We ran RPBE//r2SCAN+rVV10 on the etch step (*O)Si(OH)3 + H2O(g) + NH3(g) → *OH + NH3(g) + Si(OH)4(g) (H2O breaking the last Si-O back bond, with NH3 as the proton's relay; once the site has reacted with 2 H2O) on α-cristobalite SiO<sub>2</sub>(101) surface with 4.9 single silanols/nm² (simulation box with 1.63 nm² in-plane area) (remark: r2SCAN+rVV10 missed its lab check on barriers) and found that its activation energy E<sub>a</sub> with respect to the adsorbed reactant state is 1.41 eV, its TS energy relative to isolated reactants is 0.77 eV, its E<sub>a</sub>,rev (from an intermediate) is 1.19 eV and its max(E<sub>later</sub> − E<sub>earlier</sub>) over all pairs of states on the reaction pathway, desorption included is 1.52 eV. When the reaction Si-H* + PH2(tBu) → Si-PH(tBu)* + H2 (PH2(tBu) = (tert-butyl)phosphine) on H/Si(100)-(2×1) at one H per dimer atom (1.18 nm² of surface per supercell) is calculated with HSE06-D3(BJ)//r2SCAN+rVV10 (remark: r2SCAN+rVV10 missed its lab check on barriers), the reaction barrier from the adsorbed state is 1.86 eV and the E<sub>TS</sub> relative to the separated reactants is 1.41 eV.